Simulation summary

NbPBr (space group P-6m2, no. 187), -1.5% equibiaxial strain in (0001) | rev-vdW-DF2 | density of states N(E) averaged over approximately EF ± 0.2 eV: 0.397 states/eV per atom
Ga6Se5S (space group Cm) | MACE-MPA-0+D3(BJ) (machine-learned potential) | wavenumber of the lowest-lying optical phonon at the Brillouin zone centre (negative if imaginary): 57.91 1/cm